We ran rev-vdW-DF2 on an atomically thin sheet of ScGe₂SbSe₅ (P3m1) (2-layer) (remark: doubtful) and found that its work function φ is 6.40 eV. When beta-Sn(001) (I4₁/amd) (film 4.0 angstroms in thickness) is calculated with LDA (remark: doubtful: it includes the strain energy of another functional's geometry), the surface energy per unit area is 0.66 J/m². When Sn (I41/amd) is measured, the mean surface energy is 0.68 J/m² (at the melting point). We ran PBEsol on FeSi-type CrSi and found that its computed band gap is 0.00 eV. In experiments on CrSi (P213), the band gap is 0 eV (metallic, no gap). We ran vdW-DF-C09 on LaTaO₄(010) (P2/c) (film 11.3 angstroms in thickness) and found that its surface energy per unit area is 0.94 J/m². When a neutral missing In atom in InAlSb₂ (I4̄2d) (pure-element reservoirs, 32-atom supercell) is calculated with PBEsol (remark: doubtful), the defect formation enthalpy ΔH_f is 2.31 eV. We ran r²SCAN on O3-type NaCrS₂(112̄0) (R3̄m) (film 8.8 angstroms in thickness) and found that its maximum atom-resolved spin moment is 2.843 Bohr magnetons. When HgZn₂Te₃ (P3m1) is calculated with Stillinger-Weber (force field), the wavenumber of the lowest-lying optical phonon at the Brillouin zone centre (negative if imaginary) is 37.43 cm-1. When the (010) surface of Sb4Se3Te3 (C2/m) (8.3 Å film) is calculated with PBEsol, the computed band gap is 0.83 eV. In experiments on bulk Sb2Se1.5Te1.5 (alloy), the optical gap is 0.09 eV (optical properties). We ran PBEsol on the (010) surface of Li2Ga (Cmcm) (18.7 Å film) and found that its nearest-neighbor distance averaged over all atoms is 2.657 Å, its z_max − z_min of the slab's atomic positions is 18.07 Å and its shortest interatomic distance is 2.586 Å. We ran PBEsol on alpha-quartz SiO₂(0001) (film 7.3 angstroms in thickness) and found that its EA is 4.92 eV. As measured, SiO2 (amorphous) has an electron affinity of 0.9 eV (298 K). We ran PET-MAD-S 1.6 (machine-learned potential) on AlBN₂ (Cm) and found that its mean atomic volume is 8.7 Å3/atom. When Pb4CdSTe4 (R3m) is calculated with PBEsol, the directionally averaged hole effective mass (harmonic mean) is 0.203 m₀. When B2 MnRh is calculated with PBE (remark: doubtful), the Fermi-surface average of v_F is 3.588 10⁵ m/s. When an atomically thin sheet of CrSiTe₃ (R3̄) (2-layer) is calculated with rev-vdW-DF2, the cleavage energy is 0.32 J/m². When ZrTiSe₄ (Cmmm) is calculated with PBEsol, the near-Fermi-level density of states (DOS, window half-width ≈ 0.4 eV) is 0.262 states/eV per atom. We ran LDA on the (11-20) surface of TiWCN (P3m1) (5.7 Å film) and found that its surface energy per unit area is 3.58 J/m². We ran PBEsol on an O substitutional on N in Ge₃N₄ (I4̄3d) (substituted fraction x = 1/16) and found that its substitutional energy is -0.48 eV. We ran rSCAN on zinc-blende MgSe(110) (film 6.3 angstroms in thickness) and found that its EA is 3.10 eV. When a thin (001)-oriented layer of TaSi₂ (thickness ≈ 8 Å, Ge substituted for the outermost Si) is calculated with PBE, the total DOS at the Fermi energy is 0.591 states/eV per atom. We ran LDA on In₂AlGaO₆ (Cm) and found that its m_e* is 0.23 m₀. We ran PBEsol on GeSb₂Te₄(101̄1) (R3̄m) (film 7.6 angstroms in thickness) and found that its near-Fermi-level density of states (DOS, window half-width ≈ 0.2 eV) is 0.495 states/eV per atom. We ran PBEsol on ZrSiGeO₆ (P2) (remark: doubtful: the cell and its end members may not have kept one structure) and found that its energy of mixing ΔE_mix (reference states: ZrSi₂O₆ and ZrGe₂O₆, both in space group C222) is 3.686 meV atom⁻¹. When an atomically thin sheet of Bi₃SbTe₆ (Cm) (layer count 1) is calculated with PBE+D3(BJ), the m_e* is 0.10 m₀. When CoCuAl(110) (F4̄3m) (film 3.9 angstroms in thickness) is calculated with MACE-MPA-0 (machine-learned potential), the surface energy per unit area is 1.08 J/m². We ran PBE+D3 on a neutral missing Sn atom (next to 5 S and 1 Se) in Sn₂S₃Se (Imm2) (calculated in a cell of 24 atoms) and found that its computed energy of the lowest unoccupied state relative to the highest occupied state is 0.100 eV. When Sn₂Ge₂Te₃Se (Pm) is calculated with LDA, the mean atomic volume is 27.4 Å3/atom. We ran PBEsol on Mo₃CoB₃ (Cmcm) and found that its length of lattice vector a is 3.141 Å, its lattice parameter b is 8.387 Å, its cell parameter along the c axis is 10.69 Å, its ρ_calc is 8.946 g/cc, its nearest-neighbor distance averaged over all atoms is 2.085 Å and its average distance from Co to its 4 nearest neighbors is 2.045 Å. We ran LDA on Si₇Sb (Amm2) (middle dopant–dopant configuration) and found that its pair binding energy (negative = bound) is 0.218 eV. When cubic BAs (F4̄3m) is calculated with HSE06@PBE, the computed band gap is 1.85 eV. When it is measured, the band gap is 1.81 eV (cubic). We ran PBEsol on TaNbC₂(110) (P4/mmm) (film 6.6 angstroms in thickness) (remark: doubtful: it includes the strain energy of another functional's geometry) and found that its surface energy per unit area is 1.68 J/m². When AgO₄I(110) (I4̄2m) (film 7.4 angstroms in thickness) is calculated with PET-OMat-S+D3(BJ) (machine-learned potential), the surface energy per unit area is 0.28 J/m². When a neutral missing W atom (next to 2 Ge and 4 Si) in W₂SiGe (Pmm2) (calculated in a cell of 32 atoms) is calculated with LDA, the near-Fermi-level density of states (DOS, window half-width ≈ 0.4 eV) is 0.471 states/eV per atom.